Computed values

triclinic Mo-Ni-Ir compound MoNi$_{8}$Ir$_{2}$ [P$\bar{1}$, #2], 193Ir Mössbauer spectroscopy by r²SCAN => isomer shift against Ir metal (Ir) 1.09 mm/s
Sc8MgIr2 [C2/m], 193Ir Mössbauer spectrum by r²SCAN => isomer shift against Ir metal (Ir) 2.26 mm/s
tetragonal strontium iridium platinum germanide SrIrPtGe$_{2}$ [P4/nmm, #129], 193Ir Mössbauer spectroscopy by r²SCAN => isomer shift against Ir metal (Ir) -0.57 mm/s
cubic Rh-Ir-Ga-Al compound RhIrGaAl [F$\bar{4}$3m, #216], 193Ir Mössbauer spectroscopy by r²SCAN => isomer shift against Ir metal (Ir) -0.73 mm/s, quadrupole splitting (Ir) 0.00 mm/s
hexagonal La-Ir-In compound La$_{3}$Ir$_{2}$In$_{3}$ [P$\bar{6}$2m, #189], 193Ir Mössbauer spectroscopy by r²SCAN => isomer shift against Ir metal (Ir) 1.67 mm/s
orthorhombic V-Ir-Pd compound V$_{2}$IrPd$_{5}$ [Amm2, #38], 193Ir Mössbauer spectroscopy by r²SCAN => isomer shift against Ir metal (Ir) 0.72 mm/s
VRuIrAl [F-43m], 193Ir Mössbauer spectrum by r²SCAN => isomer shift against Ir metal (Ir) 0.46 mm/s, quadrupole splitting (Ir) 0.00 mm/s
tetragonal Co-Rh-Ir compound CoRh$_{4}$Ir$_{4}$ [I4/mmm, #139], 193Ir Mössbauer spectroscopy by r²SCAN => isomer shift against Ir metal (Ir) 0.60 mm/s
tetragonal Ti-Ir compound Ti$_{2}$Ir [I4/mmm, #139], 193Ir Mössbauer spectroscopy by r²SCAN => isomer shift against Ir metal (Ir) 1.41 mm/s
IrY6Cl10 [P-1], 193Ir Mössbauer spectrum by r2SCAN+rVV10 => isomer shift against Ir metal (Ir) 3.67 mm/s
orthorhombic potassium tin iridium chloride K$_{3}$SnIrCl$_{8}$ [Pmn2$_{1}$, #31], 193Ir Mössbauer spectroscopy by r2SCAN+rVV10 => isomer shift against Ir metal (Ir) -1.70 mm/s
IrY4Cl5 [C2/m], 193Ir Mössbauer spectrum by r2SCAN+rVV10 => isomer shift against Ir metal (Ir) 3.47 mm/s